Simulation summary

1. Li4Be3(PO4)3Cl (space group P-43n, no. 218), holes: r2SCAN with spin–orbit coupling (remark: The holes are so heavy that they may hop rather than move in bands, which the calculation assumes) S at carrier concentration 1e+18 cm⁻³ and T = 300 K 834 μV/K, S at carrier concentration 1e+19 cm⁻³ and T = 300 K 636 μV/K, S at carrier concentration 1e+20 cm⁻³ and T = 300 K 438 μV/K, S at carrier concentration 1e+21 cm⁻³ and T = 300 K 243 μV/K
2. Cu2MoSe4 (space group I-42m, no. 121), negative charge carriers (e⁻): r2SCAN with spin–orbit coupling (remark: The undoped crystal's own electrons and holes change the coefficient by 10 μV/K or more up to 10¹⁹ per cm³ at 900 K, and the second set's often at heavier doping and lower temperature too. Those values hang on the gap, and on giving electrons and holes the same relaxation time. r2SCAN usually makes a gap too narrow. HSE06 gives these bands a gap of 1.51 eV) S at carrier concentration 1e+18 cm⁻³ and T = 300 K -628 μV/K, S at carrier concentration 1e+19 cm⁻³ and T = 300 K -431 μV/K, S at carrier concentration 1e+20 cm⁻³ and T = 300 K -245 μV/K, S at carrier concentration 1e+21 cm⁻³ and T = 300 K -95 μV/K
3. In2AlF9 (space group P321, no. 150), negative charge carriers (e⁻): HSE06 with spin–orbit coupling S at carrier concentration 1e+18 cm⁻³ and T = 300 K -408 μV/K, S at carrier concentration 1e+19 cm⁻³ and T = 300 K -217 μV/K, S at carrier concentration 1e+20 cm⁻³ and T = 300 K -71 μV/K
4. Li3NbO4 (space group P2/c, no. 13), holes: HSE06 with spin–orbit coupling S at carrier concentration 1e+18 cm⁻³ and T = 300 K 719 μV/K, S at carrier concentration 1e+19 cm⁻³ and T = 300 K 521 μV/K, S at carrier concentration 1e+20 cm⁻³ and T = 300 K 323 μV/K, S at carrier concentration 1e+21 cm⁻³ and T = 300 K 133 μV/K
5. BaCa6V4O17 (space group R-3m, no. 166), negative charge carriers (e⁻): r2SCAN with spin–orbit coupling (remark: The electrons are so heavy that they may hop rather than move in bands, which the calculation assumes) S at carrier concentration 1e+18 cm⁻³ and T = 300 K -822 μV/K, S at carrier concentration 1e+19 cm⁻³ and T = 300 K -624 μV/K, S at carrier concentration 1e+20 cm⁻³ and T = 300 K -425 μV/K, S at carrier concentration 1e+21 cm⁻³ and T = 300 K -224 μV/K
6. In2SiF6 (space group Fmmm, no. 69), negative charge carriers (e⁻): HSE06 with spin–orbit coupling S at carrier concentration 1e+18 cm⁻³ and T = 300 K -516 μV/K, S at carrier concentration 1e+19 cm⁻³ and T = 300 K -320 μV/K, S at carrier concentration 1e+20 cm⁻³ and T = 300 K -142 μV/K, S at carrier concentration 1e+21 cm⁻³ and T = 300 K -37 μV/K
7. SnN2S2 (space group C2/m, no. 12), negative charge carriers (e⁻): HSE06 with spin–orbit coupling S at carrier concentration 1e+18 cm⁻³ and T = 300 K -594 μV/K, S at carrier concentration 1e+19 cm⁻³ and T = 300 K -396 μV/K, S at carrier concentration 1e+20 cm⁻³ and T = 300 K -201 μV/K, S at carrier concentration 1e+21 cm⁻³ and T = 300 K -40 μV/K
8. ScIr3Si7 (space group R-3c, no. 167), negative charge carriers (e⁻): r2SCAN with spin–orbit coupling (remark: The undoped crystal's own electrons and holes change the coefficient by 10 μV/K or more up to 10²⁰ per cm³ at 300 K, up to 10²¹ at 600 K and up to 10²¹ at 900 K, and the second set's often at heavier doping and lower temperature too. Those values hang on the overlap, and on giving electrons and holes the same relaxation time. HSE06 gives these bands no gap) S at carrier concentration 1e+18 cm⁻³ and T = 300 K -41 μV/K, S at carrier concentration 1e+19 cm⁻³ and T = 300 K -43 μV/K, S at carrier concentration 1e+20 cm⁻³ and T = 300 K -52 μV/K, S at carrier concentration 1e+21 cm⁻³ and T = 300 K -38 μV/K
9. PdP2O6 (space group Pmna), electrons: r2SCAN with spin–orbit coupling (remark: The electrons are so heavy that they may hop rather than move in bands, which the calculation assumes) S at carrier concentration 1e+18 cm⁻³ and T = 300 K -745 μV/K, S at carrier concentration 1e+19 cm⁻³ and T = 300 K -546 μV/K, S at carrier concentration 1e+20 cm⁻³ and T = 300 K -348 μV/K, S at carrier concentration 1e+21 cm⁻³ and T = 300 K -155 μV/K
10. chalcopyrite CdGeAs2, holes: HSE06 with spin–orbit coupling S at carrier concentration 1e+18 cm⁻³ and T = 300 K 319 μV/K, S at carrier concentration 1e+19 cm⁻³ and T = 300 K 167 μV/K, S at carrier concentration 1e+20 cm⁻³ and T = 300 K 84 μV/K, S at carrier concentration 1e+21 cm⁻³ and T = 300 K 36 μV/K
11. Y(SeO3)F (space group P21/c), electrons: HSE06 with spin–orbit coupling S at carrier concentration 1e+18 cm⁻³ and T = 300 K -610 μV/K, S at carrier concentration 1e+19 cm⁻³ and T = 300 K -413 μV/K, S at carrier concentration 1e+20 cm⁻³ and T = 300 K -228 μV/K, S at carrier concentration 1e+21 cm⁻³ and T = 300 K -84 μV/K
12. ZnV2O6 (space group P-1, no. 2), negative charge carriers (e⁻): r2SCAN with spin–orbit coupling S at carrier concentration 1e+18 cm⁻³ and T = 300 K -692 μV/K, S at carrier concentration 1e+19 cm⁻³ and T = 300 K -494 μV/K, S at carrier concentration 1e+20 cm⁻³ and T = 300 K -297 μV/K, S at carrier concentration 1e+21 cm⁻³ and T = 300 K -119 μV/K